Simulation summary

| formula | case | functional | Bader partial charge on the reacting W atom in the transition-state structure [e] | Bader partial charge on the reacting C atom in the transition-state structure [e] | Bader partial charge on the reacting H atom in the transition-state structure [e] |
|---|---|---|---|---|---|
| clean tungsten (110) surface | reaction Hf(OiPr)4 → C12H27HfO4* + H* (by C-H scission; Hf(OiPr)4 = tetraisopropoxohafnium) at a full inhibitor layer of aniline (bound by aniline → C6H6N* + ½ H2; 2.0 per nm²), supercell area of 1.48 nm² | r²SCAN+rVV10 | 0.21 | -0.20 | -0.12 |